## Zn3TlInSe6 (space group R3)
DFT-PBEsol results
electron effective mass m*: 0.05 m₀

## monoclinic GaMgSiN3 (space group Cc, no. 9), biaxial ε∥ = -1%, (001) plane
DFT-HSE06 results
mean atomic volume: 10.7 Å^3/atom

## triclinic C4H4AlI3N2 (space group P-1, no. 2), at the lattice parameters of C4H4GaI3N2
optPBE-vdW results
theoretical band gap: 2.02 eV

## Sr2OsZnO6 (space group C2/m)
DFT-HSE06 results
magnetic moment per atom: 0.20 μB per atom

## tetragonal MoNb7 (space group P4/mmm, no. 123), biaxial ε∥ = +1.5%, (110) plane
MS-B86bl results
theoretical band gap: 0.00 eV

## rhombohedral Ga4CdSb4Se (space group R3m, no. 160), +1.6% (0001) biaxial strain, out-of-plane dimension fixed
DFT-r2SCAN results
theoretical lowest direct bandgap: 0.211 eV

## cubic ZnBaNaSb (space group F-43m, no. 216)
DFT-PBEsol results
electron effective mass m*: 0.19 m₀

## orthorhombic Ni4VHfSi4 (space group Cmmm, no. 65)
vdW-DF3-opt2 results
theoretical band gap: 0.00 eV